Simulation summary

Crystal & Symmetry & System & Method & Result \\
\hline
CaAu2P & Cm & - & TM & electronic density of states near the Fermi level (within about 0.2 eV) 0.437 states/eV per atom; average Fermi velocity 4.335 10⁵ m/s \\
Sc2RuIn & #123 & under 1.5 GPa & MS-B86bl & electronic density of states near the Fermi level (within about 0.2 eV) 0.340 states/eV per atom; average Fermi velocity 5.729 10⁵ m/s \\
Cr3Si-type V3Ge & - & -2.4% axial strain in the [110] direction & r²SCAN+rVV10 & electronic density of states near the Fermi level (within about 0.2 eV) 1.304 states/eV per atom; E_strain 3.232 meV atom⁻¹; stress along the uniaxial loading direction (positive for tension) -3.611 GPa \\
Ca2YS3 & P-3m1 & - & WC & electronic density of states near the Fermi level (within about 0.2 eV) 0.216 states/eV per atom \\
Ta2Cu2Si2AsP & #99 & - & r²SCAN & electronic density of states near the Fermi level (within about 0.2 eV) 0.353 states/eV per atom \\
MoIr3 & #194 & - & PBEsol+SOC & electronic density of states near the Fermi level (within about 0.2 eV) 0.615 states/eV per atom \\
Al3B2P3Sb2 & #160 & - & rMS-RPBEl & electronic density of states near the Fermi level (within about 0.2 eV) 0.116 states/eV per atom \\
Y2C electride & - & +0.8% (0001) biaxial strain & r²SCAN+D3(BJ)-ATM & electronic density of states near the Fermi level (within about 0.2 eV) 0.774 states/eV per atom; average Fermi velocity 2.202 10⁵ m/s; E_strain 1.754 meV atom⁻¹; average of the two in-plane principal stresses (tension taken as positive) 1.528 GPa \\
LaYFe2Ge2Si4 & #38 & - & HSE06 & electronic density of states near the Fermi level (within about 0.2 eV) 0.303 states/eV per atom \\
Heusler FeCo2Ge & Fm-3m & +1.2% uniaxial strain along [110] & HSE06 & electronic density of states near the Fermi level (within about 0.2 eV) 0.117 states/eV per atom; electron spin polarization in an energy window around EF 99.71 %; maximum atom-resolved spin moment 3.312 μB; E_strain 1.361 meV atom⁻¹; stress along the uniaxial loading direction (positive for tension) 3.175 GPa \\
ScRhPtAu & #47 & - & SCAN+rVV10 & electronic density of states near the Fermi level (within about 0.2 eV) 0.732 states/eV per atom; average Fermi velocity 3.460 10⁵ m/s \\
D022 TaAl3 & - & strained +2.25% in shear between [100] and [001] & LDA & electronic density of states near the Fermi level (within about 0.2 eV) 0.163 states/eV per atom; average Fermi velocity 3.262 10⁵ m/s; E_strain 2.726 meV atom⁻¹; τ 2.548 GPa \\